r²SCAN+rVV10 run on MgHg3S4 [I-42m] finished: volume per atom = 24.8 A^3/atom
r²SCAN+rVV10 run on Ge2SeS(013) surface [Pmc21] finished: γ_surf = 0.37 J/m²
r2SCAN run on NaLiTlBi(201) surface [P4/nmm] (remark: perhaps lowered by a distortion) finished: γ_surf = 0.36 J/m²
r2SCAN run on TmBO3 [C2/c], (30-1) surface finished: γ_surf = 1.05 J/m²
r2SCAN run on TiMn2Co6Si3 [Immm] finished: ρ = 7.38 g cm⁻³, E_hull (compound itself excluded from the hull) = -1 meV per atom, energy of cohesion = 5.02 eV per atom, electronic density of states at the Fermi level N(EF) = 0.22 per eV per atom
r2SCAN run on Ta4Pd5Sn5 [I-4] finished: bulk modulus K = 139 GPa
r2SCAN run on ZnAlON [Pca21] finished: shear modulus = 82 GPa, Young's modulus = 213 GPa
PBEsol run on NH4Ga3F9(21-31) surface [P63mc] finished: γ_surf = 0.01 J/m²
r2SCAN run on YFeB4 [Pbam] finished: shear modulus = 189 GPa, Young's modulus = 429 GPa
r2SCAN run on spinel Li2ZnCl4 finished: net magnetization = 0.00 Bohr magnetons per atom
HSEsol run on Ge3SiO8 [Immm] finished: calculated smallest direct gap = 4.77 eV, ρ = 5.94 g cm⁻³, E_hull (compound itself excluded from the hull) = 38 meV per atom
r2SCAN run on Zr2OsIrSb2 [P-4m2] finished: ΔHf = -0.79 eV per atom